Within DFT (r2SCAN), Ca₂Fe₂N₃ (space group C2/m) is found to have a density of 4.21 g/cm³, an energy above competing phases of 6 meV/atom and a cohesive energy of 4.71 eV/atom.

Within DFT (r2SCAN), Cu₂Lu₂Sn (space group P4/mbm) is found to have a shear modulus of 44 GPa and a Young's modulus of 114 GPa.

Within DFT (r2SCAN), Hf₃N (space group R-3c) is found to have an elongation of the equilibrium shape of 1.09, a flatness of the equilibrium shape of 1, a mean surface energy of the equilibrium shape of 2.16 J/m², a formation energy of a 5 nm particle of -0.735 eV per atom and a sphericity of the equilibrium shape of 0.96.

Cu2CdGeTe2S2 (space group C2) was studied in DFT (r2SCAN), where its magnetic moment equals 0.0 μB/atom.